Simulation summary

crystal; symmetry; case; functional; remark; result
Ba₃Ti₃PO₈; No. 1; long dopant–dopant distance; DFT (r2SCAN); doubtful; interaction energy of the pair (negative for attraction) -1.664 eV
Y₅AuSe₄; No. 87; (100) slab, slab thickness = 18.1 Å; DFT (r2SCAN); -; "mean distance to the nearest neighbour 2.831 Å; distance between the film's outermost nuclei 17.62 Å; shortest distance between two atoms 2.728 Å"